Computed values

DFT (r2SCAN) run on TiPtSi in Pnma, #62 finished: density = 10.17 g/cm3, formation energy ΔEcp relative to the most competing phases = -128 meV per atom, cohesive energy per atom = 6.08 eV/atom, DOS at EF = 0.14 per eV per atom
DFT (r2SCAN) run on Pt5Si in I4/mcm, #140, (001) surface finished: specific surface energy = 1.33 J m-2
r2SCAN+rVV10 run on NaTaTe2 in Cm finished: computed VBM–CBM gap = 0.47 eV
DFT-PBE run on LiO in Fm-3m, #225 finished: magnetic moment per atom = 0.50 μ_B/atom
NEVPT2 run on CsGaF4 in P4/mmm, #123 finished: ⁴A2→⁴T2 transition energy of Cr³⁺ = 1.77 eV, Cr(III) ⁴T1(F) vertical excitation energy = 2.92 eV
Our DFT code (r2SCAN) run on CuGaSe2:Be (N_Be = 10^20.2 cm⁻³, T_growth = 950 °C, anion share = 0, Cu share = 0.4) (remark: in holes, at the solubility limit) finished: base-10 logarithm of the doping limit per cm³ = 20.44
r2SCAN+rVV10 run on Li2BaI4 in I422, #97, (001) surface finished: specific surface energy = 0.24 J m-2
r2SCAN+rVV10 run on ordered Na2Mg0.5Hg0.5F4 in Immm, #71 finished: magnetic moment per atom = 0.00 μ_B/atom
r2SCAN+rVV10 run on HgAsO3 in P-31m, #162 finished: mean atomic volume = 15.6 Å^3/atom
G0W0@r2SCAN run on NbO(PO4) in P4/n finished: computed Eg^G₀W₀ = 5.75 eV
DFT (r2SCAN) run on TlMgIO6 in P312, #149 finished: magnetic moment per atom = 0.00 μ_B/atom
r2SCAN+rVV10 run on Pt2Ga3 in P-3m1, #164, (01-11) surface finished: specific surface energy = 1.11 J m-2
DFT (r2SCAN) run on LaTi2Rh in Cmcm, #63 finished: density = 6.51 g/cm3, formation energy ΔEcp relative to the most competing phases = 60 meV per atom, cohesive energy per atom = 5.12 eV/atom, DOS at EF = 0.74 per eV per atom
DFT (r2SCAN) run on CsTaO3 in Pbcm, #57 finished: mean atomic volume = 20.9 Å^3/atom
DFT-PBEsol run on MgRh2Ge in Fm-3m, #225 finished: mean atomic volume = 13.7 Å^3/atom
VASP (PBEsol) run on 4H-SiC crystal grown in hydrogen (10^−1 bar, 1200 °C, anion share 1) with Al incorporated at 10^17.5 cm⁻³ (remark: hydrogen from H2 or its compound with the anion, whichever gives it the lower chemical potential; an upper limit) finished: log10 of the number of compensating elementary charges per cm³ = 12
DFT (r2SCAN) run on Mg4P6N12S in I-43m, #217, (100) surface finished: specific surface energy = 2.08 J m-2
DFT (r2SCAN) run on LaNi2Cu3 in P6/mmm, #191 finished: magnetic moment per atom = 0.00 μ_B/atom
r2SCAN+rVV10 run on Li3OCl in Pm-3m, #221, (210) surface finished: specific surface energy = 0.82 J m-2
r2SCAN+rVV10 run on Sn2WO5 in C2/m, #12 finished: density = 6.47 g/cm3, formation energy ΔEcp relative to the most competing phases = 96 meV per atom, cohesive energy per atom = 5.52 eV/atom
DFT (r2SCAN) run on CoAuO2 in R-3m, #166, (01-12) surface, non-spin-polarized finished: valence band maximum below the vacuum level = 4.87 eV
HSE with exchange set by host (25% Si, 33% Ge) run on Ge_(1−x)Si_x (x = 10%) doped with 10^20.1 cm⁻³ Ga and grown at 800 °C (remark: an upper limit) finished: log10 of the number of compensating elementary charges per cm³ = 12
Our DFT code (r2SCAN) run on In2PAs on AlGa3Sb4 at +0% strain, anion first (remark: positive if it keeps its carrier in the second material) finished: offset between the valence band maxima = 0.423 eV, conduction-band discontinuity ΔEC = -0.655 eV
VASP (PBEsol with hybrid band edges) run on GaSb, doped with 10^19.3 cm⁻³ Cd and 10^18.3 cm⁻³ Se, grown at 400 °C with anion share 0 finished: log10 p (cm^-3) = 19.25, acceptor transition level relative to the VBM = 0.0118 eV, log10 of the number of compensating elementary charges per cm³ = 16.85, supersaturation of the dopant = 0.154 eV
r2SCAN+rVV10 run on GdIBrCl in C2/m, #12 finished: density = 5.58 g/cm3, formation energy ΔEcp relative to the most competing phases = 20 meV per atom, cohesive energy per atom = 4.25 eV/atom
Our DFT code (LDA, rigid bands) run on Cl|Si3|H with 12×10¹² electrons per cm² finished: Stark shift ΔEg = 19 meV, capacitance equivalent thickness = 1.58 nm
Our DFT code (r2SCAN) run on zinc-doped GaAs containing 9 mol% GaSb, with a dopant concentration of 10^18.05 cm⁻³, after growth in 10^−1 bar of hydrogen at 675 °C and anion share 0.8 followed by annealing at 400 °C finished: log10 dopant solubility [cm^-3] = 20.47, supersaturation of the dopant = -0.982 eV
DFT (r2SCAN) run on GaHf11N12 in P3m1, #156 finished: density = 12.67 g/cm3, cohesive energy per atom = 7.20 eV/atom, DOS at EF = 0.147 per eV per atom
DFT (r2SCAN) run on Nd2Ti2O7 in Fd-3m (remark: 4f moments left out) finished: magnetic moment per atom = 0.00 μ_B/atom
learned potential, on a structure that it relaxed and DFT didn't run on LaRh2P2 in P4/nmm, #129, (100) surface finished: MLIP adsorption energy E_ads of H at the MLIP-relaxed geometry = -0.41 eV, MLIP adsorption energy of CH3 (MLIP-relaxed structure) = 0.35 eV, MLP-predicted Ead of H minus that of CH3 on the MLP-relaxed structure = -0.76 eV
DD-r2SCANH with spin-orbit coupling run on Hf(HPO3)2 in P2_1/c, #14 finished: computed VBM–CBM gap = 9.88 eV
r2SCAN+rVV10 run on PbICl in P4/nmm, #129 finished: formation energy = -1.09 eV/atom